Computed values

Calculations on initially bare anatase TiO2(101), after adsorbing 2.6 HBr per nm² (1.16 nm² cell) with r2SCAN+rVV10 yield an avg. Bader partial charge prior to modification, surface O binding 1 added H of -1.04 e, a mean Bader charge of surface O bonded to 1 added H, after modification of -1.24 e, a mean interatomic distance, prior to modification, along the O–Ti back bonds that stay intact, for surface O binding 1 added H of 1.829 Å and a mean d(O–Ti) of intact back bonds, post-modification, surface O with 1 added H of 1.985 Å.
Calculations on amorphous InGaZnO4 with 12.0 HCl nm⁻² adsorbed on the clean surface (1.16 nm² surface cell) with r2SCAN+rVV10 (remark: a rebuilt layer, which a real surface needn't reach; one patch of a glass that a learned potential made) yield an avg. Bader partial charge prior to modification, surface In binding 1 added Cl of 1.93 e, a mean Bader charge of surface In bonded to 1 added Cl, after modification of 1.93 e, a mean interatomic distance, prior to modification, along the In–O back bonds that stay intact, for surface In binding 1 added Cl of 2.160 Å and a mean d(In–O) of intact back bonds, post-modification, surface In with 1 added Cl of 2.130 Å.